First-principles data

direct CO dissociation (CO* → C* + O*) on O-covered Mo(110) with 10.7 O adatoms per nm² before reaction (slab cell with a surface area of 1.12 nm²) was studied in rev-vdW-DF2 (remark: not checked against measurements; the layer has a lower arrangement that the search missed), where its reaction energy at infinite separation of the adsorbed species equals -1.48 eV. Within rev-vdW-DF2//r²SCAN+rVV10, the reaction Ru(EtCp)(NC4H4) → C11H12NRu* + H* (by C-H scission; Ru(EtCp)(NC4H4) = (ethylcyclopentadienyl)(pyrrolyl)ruthenium) at a full inhibitor layer of acetylacetone (enol) (bound by Hacac → C5H7O2* + ½ H2; 2.5 per nm²) on clean (0001) surface of ruthenium (in-plane cell area 1.57 nm²) (remark: not checked against measurements; a spectator ligand has slipped on or left its metal; other bonds change too; the inhibitors move aside, over an unknown barrier) is found to have a reaction energy from the separated reactants to the adsorbed products of 0.81 eV.